Calculated properties

1. B2 Ga3 N1 P4 [No. 160]: r2SCAN a-axis length 3.459 Å, lattice parameter c 43.12 Å, mass density 4.112 g/cm^3, average nearest-neighbour interatomic distance 2.023 Å
2. ordered KSe0.5S0.5 [No. 186], +1.5% (0001) biaxial strain: revM06 calculated direct band gap 3.865 eV